Calculated properties

## F on O's site in amorphous In-Ga-Zn oxide (In:Ga:Zn = 3:2:1), at an O site originally bonded to Ga at 1.91 Å, In at 2.17 Å, In at 2.21 Å, Zn at 2.24 Å
DD-PBE0 results
remark: a learned potential made the glass; not checked against measurements; one site in one model
reaction energy of filling the O vacancy (negative if favourable) (from ½F2, charge 0 when empty and +1 when filled, Fermi level at the conduction band minimum): -4.57 eV
reaction energy of filling the O vacancy (negative if favourable) (from ½F2, charge +2 when empty and +1 when filled, Fermi level at the conduction band minimum): -4.47 eV

## N occupying the oxygen site in amorphous 3:1:1 In-Ga-Zn oxide, at an O site originally bonded to Ga at 1.86 Å, Zn at 2.06 Å, In at 2.34 Å, In at 2.48 Å
HSE06 (relaxed in HSE06) results
remark: a learned potential made the glass; not checked against measurements, and a related check on crystals missed; one site in one model
reaction energy of filling the O vacancy (negative if favourable) (from ½N2, charge 0 when empty and -1 when filled, Fermi level at the conduction band minimum): 0.67 eV
reaction energy of filling the O vacancy (negative if favourable) (from ½N2, charge +2 when empty and -1 when filled, Fermi level at the conduction band minimum): 2.34 eV

## Cl on O's site in amorphous In-Ga oxide (In:Ga = 1:1), mean over sites
HISS results
remark: a learned potential made the glass; not checked against measurements
reaction energy of filling the O vacancy (negative if favourable) (from ½Cl2, charge +2 when empty and +1 when filled, Fermi level at the conduction band minimum): -2.49 eV

## F_O defect in amorphous InGaZnO$_4$ with a low mass density of 4.75 g cm⁻³, at an O site originally bonded to Ga at 1.88 Å, Zn at 2.01 Å, In at 2.26 Å, In at 2.45 Å
DFT (r2SCAN) results
remark: a learned potential made the glass; not checked against measurements; one site in one model
reaction energy of filling the O vacancy (negative if favourable) (from ½F2, charge 0 when empty and +1 when filled, Fermi level at the conduction band minimum): -4.86 eV
reaction energy of filling the O vacancy (negative if favourable) (from ½F2, charge +2 when empty and +1 when filled, Fermi level at the conduction band minimum): -4.62 eV

## F on O's site in amorphous In-Zn oxide (In:Zn = 2:1), at an O site originally bonded to In at 2.05 Å, In at 2.11 Å, In at 2.13 Å
DD-PBE0 results
remark: a learned potential made the glass; not checked against measurements; one site in one model
reaction energy of filling the O vacancy (negative if favourable) (from ½F2, charge 0 when empty and +1 when filled, Fermi level at the conduction band minimum): -4.12 eV
reaction energy of filling the O vacancy (negative if favourable) (from ½F2, charge +2 when empty and +1 when filled, Fermi level at the conduction band minimum): -4.36 eV

## N occupying the oxygen site in amorphous 1:3:2 In-Ga-Zn oxide, at an O site originally bonded to Ga at 1.84 Å, Zn at 1.98 Å, Ga at 2.01 Å, Zn at 2.16 Å
hybrid DFT (HSE06) results
remark: a learned potential made the glass; not checked against measurements, and a related check on crystals missed; one site in one model
reaction energy of filling the O vacancy (negative if favourable) (from ½N2, charge 0 when empty and -1 when filled, Fermi level at the conduction band minimum): -0.52 eV
reaction energy of filling the O vacancy (negative if favourable) (from ½N2, charge +2 when empty and -1 when filled, Fermi level at the conduction band minimum): -0.63 eV

## F occupying the oxygen site in amorphous 5:1:3 In-Ga-Zn oxide, at an O site originally bonded to Ga at 1.79 Å, Zn at 1.88 Å, In at 2.10 Å
hybrid DFT (HSE06) results
remark: a learned potential made the glass; not checked against measurements; one site in one model
reaction energy of filling the O vacancy (negative if favourable) (from ½F2, charge 0 when empty and +1 when filled, Fermi level at the conduction band minimum): -4.53 eV
reaction energy of filling the O vacancy (negative if favourable) (from ½F2, charge +2 when empty and +1 when filled, Fermi level at the conduction band minimum): -3.83 eV

## N_O defect in amorphous In$_2$O$_3$, at an O site originally bonded to In at 2.09 Å, In at 2.10 Å, In at 2.17 Å
HISS results
remark: a learned potential made the glass; not checked against measurements, and a related check on crystals missed; one site in one model
reaction energy of filling the O vacancy (negative if favourable) (from ½N2, charge 0 when empty and -1 when filled, Fermi level at the conduction band minimum): 0.82 eV
reaction energy of filling the O vacancy (negative if favourable) (from ½N2, charge +2 when empty and -1 when filled, Fermi level at the conduction band minimum): 1.06 eV